Simulation summary

[rigid-ion Morse (force field)] Ba2SrCaTi4O12 (I4/mmm), -2% biaxial strain in the (110) plane: cell volume per atom = 12 A^3/atom
[PBE] CoPt2Fe (Pmmm): mean Fermi speed = 3.067 10⁵ m/s, spin polarisation in the vicinity of the Fermi level = -59.80 %, largest atomic spin magnetic moment = 3.005 μB, direction-averaged Drude plasma frequency = 6.079 eV, ⟨ρλ⟩ (orientational average) = 7.631 10⁻¹⁶ Ω m²
[PBEsol] B2 AuLu (Pm-3m): D(E) averaged from about 0.2 eV below to about 0.2 eV above EF = 0.465 states/eV per atom, mean Fermi speed = 7.367 10⁵ m/s, Voigt–Reuss–Hill shear modulus = 40.31 GPa, Hill Young's modulus EH = 107.6 GPa, elastic stiffness c11 = 152.8 GPa, elastic stiffness c12 = 86.41 GPa
[GFN1-xTB (tight binding)] ZrTi3O8 (P-4m2), at 4 GPa: cell volume per atom = 11 A^3/atom